Computed values

1. CuRh2Zn [I-4m2]: PBEsol wavenumber of the lowest-lying optical phonon at the Brillouin zone centre (negative if imaginary) 144.2 cm⁻¹
2. AgAsCuO4 [I-4], [100], [001] shear strain component = +3%: PBEsol wavenumber of the lowest-lying optical phonon at the Brillouin zone centre (negative if imaginary) 71.73 cm⁻¹
3. InSb3Se3Te3 [Pm]: LDA wavenumber of the lowest-lying optical phonon at the Brillouin zone centre (negative if imaginary) 46.43 cm⁻¹
4. Cu2PdSn4 [R-3m]: r2SCAN wavenumber of the lowest-lying optical phonon at the Brillouin zone centre (negative if imaginary) 58.34 cm⁻¹
5. GePdSiZr [Pmn2_1]: PET-OMat-S (machine-learned potential) wavenumber of the lowest-lying optical phonon at the Brillouin zone centre (negative if imaginary) 49.23 cm⁻¹
6. AlTe3Y [P2_1/m]: PET-OMAD-S+D3(BJ) (machine-learned potential) wavenumber of the lowest-lying optical phonon at the Brillouin zone centre (negative if imaginary) 21.16 cm⁻¹
7. T′-phase lanthanum cuprate, (110)-plane biaxial strain: +3%, cell clamped out of plane: PET-MAD-S 1.6 (machine-learned potential) wavenumber of the lowest-lying optical phonon at the Brillouin zone centre (negative if imaginary) 95.48 cm⁻¹
8. wurtz-kesterite Ag2S4SiZn, -2% uniaxial deformation along [001]: HSE06 wavenumber of the lowest-lying optical phonon at the Brillouin zone centre (negative if imaginary) 37.70 cm⁻¹